Calculated properties

compound, space group, system, functional, remark, result
V6AgSe8, R-3, -, SevenNet-l3i5 (machine-learned potential), -, C44 21.06 GPa; νH 0.367; longitudinal sound speed in the polycrystalline material 3.843 km s⁻¹; aggregate shear-wave velocity VS 1.760 km s⁻¹; Debye temperature from elastic constants 218.3 K
LaScH2ClI3, P3m1, -, MACE-MPA-0+D3(BJ) (machine-learned potential), -, C44 12.56 GPa; νH 0.239
RbFeGaF6, P312, -, MACE-MPA-0 (machine-learned potential), -, C44 11.37 GPa; νH 0.326; longitudinal sound speed in the polycrystalline material 3.720 km s⁻¹; aggregate shear-wave velocity VS 1.891 km s⁻¹; Debye temperature from elastic constants 242.8 K
Sc2FeSn4Ge2, I4/mmm, -, DFT-PBEsol, -, C44 23.68 GPa; νH 0.333; longitudinal sound speed in the polycrystalline material 4.260 km s⁻¹; aggregate shear-wave velocity VS 2.131 km s⁻¹; Debye temperature from elastic constants 258.8 K
Ru3RhNiAl5, P4mm, -, DFT (r2SCAN), -, C44 120.4 GPa; νH 0.266; longitudinal sound speed in the polycrystalline material 6.867 km s⁻¹; aggregate shear-wave velocity VS 3.877 km s⁻¹; Debye temperature from elastic constants 546.4 K
ordered SrAgP0.5Sb0.5, P-6m2, -, HSE12, -, C44 27.31 GPa; νH 0.242; longitudinal sound speed in the polycrystalline material 4.041 km s⁻¹; aggregate shear-wave velocity VS 2.358 km s⁻¹; Debye temperature from elastic constants 262.4 K
BaV2SnO6, P4/mmm, -, SevenNet-0 (machine-learned potential), -, C44 63.32 GPa; νH 0.325; longitudinal sound speed in the polycrystalline material 6.209 km s⁻¹; aggregate shear-wave velocity VS 3.161 km s⁻¹; Debye temperature from elastic constants 455.2 K
Ag3TlZrS4, P-43m, -, BEEF-vdW, -, C44 2.35 GPa; νH 0.413; longitudinal sound speed in the polycrystalline material 2.724 km s⁻¹; aggregate shear-wave velocity VS 1.050 km s⁻¹; Debye temperature from elastic constants 115.4 K
ScCu2Al3, P6/mmm, -, PET-OMat-S (machine-learned potential), -, C44 72.00 GPa; νH 0.221; longitudinal sound speed in the polycrystalline material 6.528 km s⁻¹; aggregate shear-wave velocity VS 3.905 km s⁻¹; Debye temperature from elastic constants 511.2 K
Nb2VCr2N5, R3m, -, MACE-MPA-0 (machine-learned potential), -, C44 136.3 GPa; νH 0.342; longitudinal sound speed in the polycrystalline material 7.194 km s⁻¹; aggregate shear-wave velocity VS 3.527 km s⁻¹; Debye temperature from elastic constants 557.8 K
Mn3Ir4, I4/mmm, -, MACE-MPA-0 (machine-learned potential), -, C44 137.9 GPa; νH 0.222; longitudinal sound speed in the polycrystalline material 4.678 km s⁻¹; aggregate shear-wave velocity VS 2.796 km s⁻¹; Debye temperature from elastic constants 389.5 K
NbTaSi3C5, P3m1, -, SevenNet-l3i5 (machine-learned potential), -, C44 45.74 GPa; νH 0.336; longitudinal sound speed in the polycrystalline material 7.035 km s⁻¹; aggregate shear-wave velocity VS 3.497 km s⁻¹; Debye temperature from elastic constants 510.9 K
SrVAlS4, P4/nbm, -, PET-OMat-S (machine-learned potential), -, C44 8.44 GPa; νH 0.321; longitudinal sound speed in the polycrystalline material 4.187 km s⁻¹; aggregate shear-wave velocity VS 2.150 km s⁻¹; Debye temperature from elastic constants 246.8 K
Y3Tl, Pm-3m, -, DFT (r2SCAN), -, C44 26.66 GPa; νH 0.294; longitudinal sound speed in the polycrystalline material 3.432 km s⁻¹; aggregate shear-wave velocity VS 1.855 km s⁻¹; Debye temperature from elastic constants 201.4 K
Cd4HgZnSe6, P3m1, -, Stillinger-Weber (force field), -, C44 24.31 GPa; νH 0.282; longitudinal sound speed in the polycrystalline material 3.893 km s⁻¹; aggregate shear-wave velocity VS 2.144 km s⁻¹; Debye temperature from elastic constants 237.6 K
YFe2CoC, P4/mmm, -, DFT-PBEsol, doubtful: the cell is unstable against strain in DFT, C44 83.12 GPa; νH 0.296; longitudinal sound speed in the polycrystalline material 6.342 km s⁻¹; aggregate shear-wave velocity VS 3.414 km s⁻¹; Debye temperature from elastic constants 501.1 K
BaPdPb3, I4mm, -, DFT (r2SCAN), -, C44 15.70 GPa; νH 0.359; longitudinal sound speed in the polycrystalline material 2.751 km s⁻¹; aggregate shear-wave velocity VS 1.290 km s⁻¹; Debye temperature from elastic constants 139.1 K
MgGa2SnO6, P-3m1, -, MACE-MPA-0+D3(BJ) (machine-learned potential), -, C44 17.92 GPa; νH 0.240
NbNiGe, P4/nmm, -, MACE-MPA-0 (machine-learned potential), -, C44 75.26 GPa; νH 0.336
Nb4W5, P-3m1, -, PET-OMAD-S (machine-learned potential), -, C44 78.40 GPa; νH 0.348; longitudinal sound speed in the polycrystalline material 4.733 km s⁻¹; aggregate shear-wave velocity VS 2.284 km s⁻¹; Debye temperature from elastic constants 300.5 K
ordered AgIn0.5Ga0.5Te2, I-42m, -, PET-OMAD-S (machine-learned potential), -, C44 24.19 GPa; νH 0.327; longitudinal sound speed in the polycrystalline material 3.398 km s⁻¹; aggregate shear-wave velocity VS 1.724 km s⁻¹; Debye temperature from elastic constants 182.0 K
LuCuSn2, P4/nmm, -, PET-OMAD-S (machine-learned potential), -, C44 30.70 GPa; νH 0.278; longitudinal sound speed in the polycrystalline material 3.513 km s⁻¹; aggregate shear-wave velocity VS 1.946 km s⁻¹; Debye temperature from elastic constants 234.7 K
L12 LaPd3, Pm-3m, -, rev-vdW-DF2, -, C44 54.53 GPa; νH 0.316; longitudinal sound speed in the polycrystalline material 4.242 km s⁻¹; aggregate shear-wave velocity VS 2.199 km s⁻¹; Debye temperature from elastic constants 275.3 K
TiTaMoIr, F-43m, -, DFT (r2SCAN), -, C44 99.70 GPa; νH 0.289; longitudinal sound speed in the polycrystalline material 5.478 km s⁻¹; aggregate shear-wave velocity VS 2.985 km s⁻¹; Debye temperature from elastic constants 396.1 K
Rb2Sn2AsBi, P3m1, -, SevenNet-l3i5 (machine-learned potential), -, C44 7.14 GPa; νH 0.310; longitudinal sound speed in the polycrystalline material 2.257 km s⁻¹; aggregate shear-wave velocity VS 1.185 km s⁻¹; Debye temperature from elastic constants 116.7 K
Mg2La2Sb2As, I4/mmm, -, MACE-MPA-0 (machine-learned potential), -, C44 18.41 GPa; νH 0.272; longitudinal sound speed in the polycrystalline material 4.118 km s⁻¹; aggregate shear-wave velocity VS 2.305 km s⁻¹; Debye temperature from elastic constants 248.3 K
ordered Ga0.5Al0.5As0.75Sb0.25, P3m1, -, PET-OMat-S (machine-learned potential), -, C44 28.93 GPa; νH 0.249; estimated Vickers hardness (empirical correlation) 5.105 GPa; longitudinal sound speed in the polycrystalline material 4.763 km s⁻¹; aggregate shear-wave velocity VS 2.754 km s⁻¹; Debye temperature from elastic constants 310.7 K
IrRh6In, P4/mmm, -, hybrid DFT (HSE06), -, C44 157.9 GPa; νH 0.272; longitudinal sound speed in the polycrystalline material 5.769 km s⁻¹; aggregate shear-wave velocity VS 3.228 km s⁻¹; Debye temperature from elastic constants 441.4 K
TaRu2Al5, I4/mmm, P = 6 GPa, PET-OMAD-S (machine-learned potential), -, C44 104.7 GPa; νH 0.262; longitudinal sound speed in the polycrystalline material 6.329 km s⁻¹; aggregate shear-wave velocity VS 3.593 km s⁻¹; Debye temperature from elastic constants 491.6 K
MnIr8, I4/mmm, -, PET-OMat-S (machine-learned potential), -, C44 237.4 GPa; νH 0.202; longitudinal sound speed in the polycrystalline material 5.066 km s⁻¹; aggregate shear-wave velocity VS 3.095 km s⁻¹; Debye temperature from elastic constants 419.9 K
Mg2ZrTiPd4Bi4, I-4, -, SevenNet-l3i5 (machine-learned potential), -, C44 19.64 GPa; νH 0.398; longitudinal sound speed in the polycrystalline material 3.490 km s⁻¹; aggregate shear-wave velocity VS 1.437 km s⁻¹; Debye temperature from elastic constants 170.5 K
Ta4Ru5, I4/mmm, -, PET-OMat-S (machine-learned potential), -, C44 133.2 GPa; νH 0.334; longitudinal sound speed in the polycrystalline material 4.956 km s⁻¹; aggregate shear-wave velocity VS 2.477 km s⁻¹; Debye temperature from elastic constants 329.2 K